## Ru(acac)3 adsorbed on Ru(0001) precovered with 3.1 C2H5 per nm², 1.59 nm² cell, acac: acetylacetonate
rev-vdW-DF2 results
net Bader charge on the adsorbate: -1.11 e
work function change on adsorption: -0.52 eV
highest harmonic wavenumber of the adsorbate: 3101 cm-1

## m-phase ZrO<sub>2</sub> (P21/c) containing strontium at 6.25% and tungsten at 6.25% of all cations, 0 GPa, Zr<sub>28</sub>Sr<sub>2</sub>W<sub>2</sub>O<sub>64</sub> quasirandom supercell, single configuration
LDA results
remark: not checked against measurements
shortest edge of the pseudocubic cell: 5.105 Å
middle edge of the pseudocubic cell: 5.208 Å
longest edge of the pseudocubic cell: 5.234 Å

## CuAu-type In<sub>0.5</sub>Ga<sub>0.5</sub>As, V<sub>As</sub>-Zn<sub>Ga</sub>, alloy with ordered site occupancies, energetically preferred defect structure taken separately for each charge
r2SCAN results
remark: not checked against measurements
lowest principal value of the elastic dipole (positive if it expands the crystal) (charge +2, Fermi level at the valence band top): 5.0 eV
middle principal value of the elastic dipole (positive if it expands the crystal) (charge +2, Fermi level at the valence band top): 8.0 eV
highest principal value of the elastic dipole (positive if it expands the crystal) (charge +2, Fermi level at the valence band top): 13.9 eV

## B1 PbSe, B<sub>Pb</sub>
HSE06 results
distance from the B atom to its nearest neighbour, Se (charge +1): 1.95 Å
displacement of the B atom from the lattice site (charge +1): 1.42 Å

## substitutional nitrogen (N_O) near the interface in an amorphous Al<sub>2</sub>O<sub>3</sub>-on-InGaZnO<sub>4</sub> stack, both layers amorphous, 6.6 Å from interface 2 in a-InGaZnO<sub>4</sub>, coordinated by 2 Ga, 1 In and 1 Zn
HSE06 results
remark: one site in one model
net spin moment (charge state 0): 1 μB
length of the N atom's shortest bond, to Ga (charge state 0): 1.937 Å
intrinsic atomic orbital (IAO) charge of the N atom (charge state 0): -0.83 e
largest Hirshfeld spin of one atom, on N (charge state 0): 0.60 μB

## fully OH-covered Si-face 4H-SiC(0001) surface (one OH on each surface Si), band of the torsion of OH bonded to Si (mixed with the bend of OH bonded to Hf and Si; one mode per cell) at the reacting site after the step O-H* + HfCl4 → O-HfCl3* + HCl, 1.0 nm² per periodic cell
r²SCAN+rVV10 results
remark: an idealized termination; the product may have lower forms
share of the named motion in the band: 59 %

## uncovered (111) face of copper, Cl atom (bonded to 2 Al) of intact adsorbed Al2Cl6, 1.14 nm⁻² coverage
r²SCAN+rVV10 results
remark: partly dissociated, with a bond stretched by over 18%; at best metastable, as a reacted form is lower
shortest bond length Cl-Al: 2.24 Å
longest bond length Cl-Al: 2.34 Å
height above the adsorbate-free surface's top heavy atom: 3.6 Å

## bixbyite In<sub>2</sub>O<sub>3</sub>, Ru<sub>In</sub>, charge +1, spin 1, on the In site with 6 O at a mean 2.18 Å, about Ci symmetry, nucleus: In with 6 O at 2.12 to 2.29 Å, 3.34 Å from the atom with the most spin, mean of 2 alike
DD-PBE0 on HSE06 geometries results
net spin on the atom (in its Voronoi cell): 0.009 electrons

## c-Si, Ga<sub>Si</sub>-Au<sub>Si</sub>, N↑ − N↓ equivalent to 2 μB at q = 0 and 1 μB at q = -1
HISS results
remark: the spin is unsure; from an extrapolated curve; such barriers missed their lab check, and real ones can be far lower
classical capture barrier from the configuration-coordinate curves (electron capture at charge 0): 0.30 eV
classical capture barrier from the configuration-coordinate curves (hole capture at charge -1): 0.79 eV

## reaction Ti(CH3)2Cp2* → Ti(cyclo[CCHCHCHCH])(CH3)2(Cp)* + H* on Si-terminated C54-TiSi2(111) precovered with 8.8 Si per nm², slab cell with a surface area of 1.82 nm²
harmonic transition-state theory on RPBE//rev-vdW-DF2 results
remark: the search may have missed a lower arrangement of the layer; may be too fast, as any rise to the separated fragments isn't counted
log10 of the reaction probability per collision from the gas (300 °C): -17.8

## tetragonal SrTiO3 in I4/mcm, Na on Sr's site next to Na on Sr's site, charge -1, spin 1/2, about C1 symmetry, nucleus: Sr with 12 O at 2.63 to 2.92 Å, 2.92 Å from the atom with the most spin
r²SCAN on HSE06 geometries results
remark: this charge is never the stable one; some of the distortion may be the host's own; the isotropic part lacks core polarization
isotropic ⁸⁷Sr hyperfine coupling a: 3.77 MHz
axial ⁸⁷Sr hyperfine coupling b (A∥ = a + 2b): -0.10 MHz

## InGaZnO<sub>4</sub> in R3m, mode I cleavage on (0001), ordered R3m structure (cation ordering), cleaved where atomic planes are 1.96 Å apart, O-terminated versus Ga/O-terminated surfaces
r2SCAN results
remark: on a k-mesh that may miss the band edges
computed band gap (at a rigid opening of 1.05 Å): 0.00 eV
computed band gap (at a rigid opening of 1.4 Å): 0.00 eV
computed band gap (at a rigid opening of 1.9 Å): 0.00 eV
computed band gap (at a rigid opening of 2.6 Å): 0.00 eV
computed band gap (at a rigid opening of 3.6 Å): 0.00 eV